Simulation summary

compound  symmetry  method  result
EuAg2Zn2  I4/mmm  PBEsol+U  electronic density of states near the Fermi level (within about 0.2 eV) 0.495 states/eV per atom; spin polarisation near the Fermi level 6.06 %; largest atomic spin magnetic moment 6.745 μ_B
TiN  P-62m, no. 189  hybrid DFT (HSE06)  electronic density of states near the Fermi level (within about 0.2 eV) 0.400 states/eV per atom